| compound | space group | case | theory | remark | result | observed |
|---|---|---|---|---|---|---|
| Sn6SSe2Te3 | C2/m | - | PBE | - | avg. NN distance at the Sn site (6 neighbors) 3.097 Å | - |
| NiCu2 | I4/mmm | -0.8% biaxial strain in the (001) plane | PET-MAD-S 1.6 (machine-learned potential) | without LO-TO splitting | maximum zone-center phonon frequency (no LO-TO splitting) 255 cm-1 | - |
| TaNSe | P21/c | +0.8% uniaxial deformation along [010] | PBEsol | - | near-Fermi-level density of states (DOS, window half-width ≈ 0.4 eV) 0.139 states/eV per atom; strain energy per atom 0.531 meV atom⁻¹; uniaxial stress σ (positive in tension) 1.560 GPa | - |
| Sr2HfTiO6 | I4/m | - | PBEsol | - | formation energy per atom -3.39 eV/atom | - |
| C15 ZrZn2 | Fd-3m | - | MACE-MPA-0 (machine-learned potential) | - | Voigt–Reuss–Hill shear modulus 50.87 GPa; Young's modulus (Voigt–Reuss–Hill average) 129.8 GPa; C11 169.3 GPa; C12 60.34 GPa; C44 48.59 GPa; Poisson's ratio (Hill) 0.276 | - |
| face-centered cubic Ni | - | - | MACE-MPA-0 (machine-learned potential) | - | Voigt–Reuss–Hill shear modulus 94.94 GPa; Young's modulus (Voigt–Reuss–Hill average) 248.4 GPa; C11 290.1 GPa; C12 179.1 GPa; C44 136.0 GPa; Poisson's ratio (Hill) 0.308 | shear modulus 79.3 GPa (polycrystal), Young's modulus 214 GPa (cold drawn), C11 250 GPa (298 K), C12 147.3 GPa (cubic, single crystal, 298 K), C44 125 GPa (single crystal, 300 K), Poisson's ratio 0.31 (293 K) |
| Ge | - | two-dimensional (2D) nanosheet | PBEsol | - | mean NN distance 2.331 Å; vertical distance between the top and bottom atoms 0.000 Å; lattice parameter a 4.037 Å; avg. NN distance at the Ge site (3 neighbors) 2.331 Å | - |
| InGaS2 | - | two-dimensional (2D) nanosheet, biaxially strained in plane by -1.5% | HSE06@PBE | doubtful | E_vac − E_CBM 3.94 eV | - |
| cubic Laves phase YAl2 | - | - | PBE | - | volume per atom 20.3 Å³/atom | - |
| SiGe | P3m1 | +1.2% equibiaxial strain in (0001) | LAK | - | volume per atom 22.6 Å³/atom | - |
| MgCdZn2Te4 | Cm | - | PBE0@PBE | - | calculated smallest valence-to-conduction band gap at the same k-point 2.591 eV | - |
| BiMnSe3 | C2/m | - | r2SCAN | - | magnetic moment per atom 0.00 Bohr magnetons per atom | - |